DFT results

B2Fe7Ho3Mn6 (P6/mmm) | r2SCAN | E_form: -0.07 eV per atom
LiRhSbSc (F-43m) | r2SCAN | E_form: -0.94 eV per atom
Rh2Si2Se (P63/mmc) | r2SCAN+rVV10 | E_form: -0.59 eV per atom
Mn3O8Zn5 (Pm) | r2SCAN+U | E_form: -1.79 eV per atom
Mo2O3 (Immm) | r2SCAN+U | E_form: -1.84 eV per atom
O2Si (C2/m) | r2SCAN | E_form: -2.78 eV per atom; vs lab value: O2Si (α): formation enthalpy -910.7 kJ/mol (single crystal, 298.15 K, calorimetry)
FeTe2 (C2/m) | r2SCAN | E_form: -0.03 eV per atom; vs lab value: FeTe2 (Pnnm): formation enthalpy -17.2 kcal/mol (298 K)
SiSrZr (Pmmn) | r2SCAN | E_form: -0.61 eV per atom
BiNbO4 (P21) | SCAN | E_form: -2.11 eV per atom
Ga3MoZr (C2) | PBEsol | E_form: -0.37 eV per atom
MnSbO4 (I41md) | r2SCAN+U | E_form: -1.82 eV per atom
Mg2NbN3 (Cmcm) | r2SCAN | E_form: -1.07 eV per atom